DFT results

We ran HISS on a-Ga-Zn-O (Ga:Zn = 1:1) containing an O_i defect (at a site where it rests at charge 0 as a peroxide ion, with O bonded to Ga at 1.98 Å, Zn at 2.15 Å, and O bonded to Ga at 1.92 Å, Zn at 1.98 Å, Zn at 2.15 Å) (remark: a learned potential made the glass; not checked against measurements, and a related check on crystals missed; one site in one model) and found that its (0/2-) transition level below the conduction band is 1.74 eV and its (0/2-) transition level above the valence band is 2.17 eV.
We ran ωB97M-V//ωB97X-D3(BJ) on gaseous TaF5(C2H4) (name: (ethylene)pentafluorotantalum) (remark: not checked against measurements) and found that its vertical ionisation energy (VIE) is 11.91 eV, its vertical first electron affinity is 0.51 eV, its electron affinity E(optimized neutral) − E(optimized anion) is 1.70 eV and its vertical detachment energy (VDE) of the anion is 2.93 eV.
We ran r²SCAN on an In atom (bonded to 4 O and 1 H; to 5 O without the defect; 1.93 Å from the defect) at an O vacancy holding one H (charge +1; as H on metal; the missing O was bonded to 3 In; nearest metals In at 1.9 Å, In at 2.2 Å, In at 2.8 Å, In at 3.3 Å and In at 3.6 Å) in amorphous mixed oxide of indium, gallium and zinc in the atomic proportions 10:1:1 (remark: such values missed their lab check, which had only other elements; a learned potential made the glass) and found that its indium-115 quadrupolar coupling C_Q is 281 MHz and its η (EFG) is 0.33.
When an ordered monolayer of the thiol C7H8S (R-SH → RS* + ½ H2, R = benzyl) on clean Cu(111) (coverage 4.55 molecules nm⁻², 2 per surface cell) is calculated with BEEF-vdW on rev-vdW-DF2 geometries (remark: not checked against measurements), the Φ_bare is 4.99 eV.
We ran r²SCAN on an interstitial O2 molecule in amorphous In-Ga oxide (In:Ga = 1:2) (at a site beside a void where it rests at charge 0 as a triplet O2 molecule, with O bonded to no metal, and O bonded to no metal, Fermi level at the conduction band minimum, against O2 gas) (remark: a learned potential made the glass; not checked against measurements, and a related check on crystals missed; without dispersion; one site in one model; includes a lasting rearrangement of the glass) and found that its formation energy in charge state -2 is -0.69 eV.
When one Co atom on free-standing nanoporous graphene with a F-terminated one-ring pore (6 C atoms removed, 6 rim atoms each bonded to one F) is calculated with HSE06+rVV10 on r2SCAN+rVV10 geometries (remark: not checked against measurements; a trap on the path costs more to leave), the energy barrier for passing through the monolayer from the landing site is 0.74 eV.
When the reaction In(TMEDA)* + 3 F* → In vacancy + InF3(TMEDA)(g) (TMEDA = tetramethylethylenediamine) at a top In atom (originally bonded to 6 F) on InF3(01-12) (1.17 nm² cell) is calculated with ωB97M-V//r2SCAN+rVV10 (remark: not checked against measurements), the desorption energy (E_des) of the etch product is 4.66 eV.
We ran PBE0-D3(BJ) on r2SCAN+rVV10 geometries on the reaction Si-O + HF → Si-F + H-O of one molecule with one Si-O bond in amorphous organosilicate dielectric (SiCOH) averaging 0.33 methyl groups per silicon atom (simulated as Si30C10O55H30) (attack on Si bonded to 4 O, cleaving one typical 1.62 Å bond to O that bridges 2 Si at 132°) (remark: the glass is a bond-switching model) and found that its calculated Γ-point band gap of the cell before the molecule is introduced is 7.95 eV, its calculated Eg(Γ) of the cell in the reactant complex is 7.92 eV and its calculated cell bandgap at the Γ point after the reaction is 8.06 eV.
When the reaction Hf-O + HCl → Hf-Cl + H-O of one molecule with one Hf-O bond in amorphous HfSiO4 network (2 typical bonds, averaged) is calculated with PBE0-D3(BJ) on r2SCAN+rVV10 geometries (remark: barely checked against measurements; a learned potential made the glass; probably about 0.2 eV too low, to judge by coupled cluster on molecules; the search is unsure in glasses with a metal; many such bonds gave no path; the molecule may have easier ways to react; at some sites the attacked bond doesn't fully break), the ETS (vs. free gas + empty glass) is 0.75 eV.
We ran ωB97X-D3(BJ) on the gas-phase abstraction pathway from MoF6 + CH3 to MoF5 + CH3F and found that its activation entropy ΔS‡ at 298 K and 1 bar for the doublet pathway from isolated reactants is -105.9 J/(mol K) and its ΔZPVE from the separated reactants to the doublet TS is 7.2 kJ/mol.
When V_O–V_O in m-zirconium oxide (charge +1, spin 1/2, on the O site with 4 Zr at a mean 2.21 Å and the O site with 3 Zr at a mean 2.09 Å, about C1 symmetry, nucleus: Zr with 6 O at 2.03 to 2.26 Å, with the most spin) is calculated with PBEsol on HSE06 geometries (remark: not checked against measurements), the e²qQ/h (⁹¹Zr) is -54.1 MHz.
We ran B3LYP-D4/C-PCM on the reaction of aqueous HF plus H3O⁺ that breaks the Ge–N bond in a Ge(OH)3-NH2 cluster representing the oxidized surface of germanium nitride (microsolvated by 3 additional H2O, c(preassociated etchant) = 1 mol/L, associative path) (remark: this method missed its lab check) and found that its Gibbs free energy increase at 25 °C between the two points that define the ωB97M-V barrier is 54.0 kJ/mol.